Computed values

Within ωB97M-V, the gas-phase reaction Co(Me-amd)2 → CoH(Me-amd) + CH3NC(CH3)NCH2 (Me-amd: N,N'-dimethylacetamidinate) (remark: a ground state's spin is unsure; a bond opens before this saddle, over an unknown barrier) is found to have a magnitude of the transition state's imaginary frequency of 125 cm-1, a C-H distance in the transition state (breaking bond) of 2.179 Å, a Co-N distance in the transition state (breaking bond) of 3.173 Å and a Co-H distance in the transition state (forming bond) of 1.621 Å.